Simulation summary

Task: estimate the BEEF-vdW result for LuY7C3N (space group R3m).
Answer: density of states within about 0.4 eV of the Fermi energy 0.765 states/eV per atom

As measured, unstrained Fe3LaSr2O9 (phase not stated) has an ordered moment of 2.8 μB (for Fe, Fe5+ site, charge-ordered state, approximate, neutron diffraction).
Task: estimate the r2SCAN result for Fe3LaSr2O9 (space group P-3m1) (-1% biaxial strain in the (0001) plane).
Answer: density of states within about 0.4 eV of the Fermi energy 0.228 states/eV per atom, electron spin polarization in an energy window around E_F -14.17 %, largest local magnetic moment (spin contribution) 3.451 Bohr magnetons, strain energy per atom 2.590 meV per atom and avg. in-plane stress (+ = tension) -3.519 GPa